First-principles data

Crystal	Space group	System	Functional	Remark	Result
ordered AlSb0.125As0.875	F-43m	Ni substituting for Al, ordered alloy, 16e Wyckoff site, mixed As3Sb1 coordination shell, average bond length 2.49 Å	HSE06	less sure for a partly filled d or f shell; this method missed its lab check	(-/0) level relative to the valence band maximum 0.49 eV; (-/0) level's depth below the conduction band minimum 1.17 eV
wurtzite AlN	P63mc	Ca on Al's site next to Ge on Al's site, charge +1, spin 1/2, about C1 symmetry, nucleus: Al with 4 N at 1.86 to 1.94 Å, 1.94 Å from the atom with the most spin	r²SCAN on HSE06 geometries	the isotropic part lacks core polarization	²⁷Al Fermi contact coupling A_iso -21.3 MHz; ²⁷Al anisotropic hyperfine constant b (A∥ = a + 2b) 0.73 MHz